According to DFT-PBEsol, Co3NiSi8 [Pm-3m] (+1.5% biaxial strain in the (110) plane) has an electron-phonon resistivity at 300 K of 9.3 micro-ohm cm. At the DFT-PBEsol level, Y2PtCu [P4/mmm] shows an electron-phonon resistivity at 300 K of 19.4 micro-ohm cm. At the DFT-PBEsol level, Y2ZrIn2 [Immm] shows an electron-phonon resistivity at 300 K of 65.1 micro-ohm cm. According to DFT-PBEsol, Pd2Cu [P63/mmc] has an electron-phonon resistivity at 300 K of 6.1 micro-ohm cm. According to DFT-PBEsol, CaZnGe [F-43m] (remark: doubtful) has an electron-phonon resistivity at 300 K of 46.5 micro-ohm cm. At the DFT-PBEsol level, BaMgCu2 [R-3m] shows an electron-phonon resistivity at 300 K of 21.9 micro-ohm cm. At the DFT-PBEsol level, ordered LaGe0.5Si0.5 [Pmc2_1] shows an electron-phonon resistivity at 300 K of 63.1 micro-ohm cm. According to DFT-r2SCAN, MgLaNiSi2 [I-4m2] (on the lattice of MgLaPdSi2) has an electron-phonon resistivity at 300 K of 23.0 micro-ohm cm.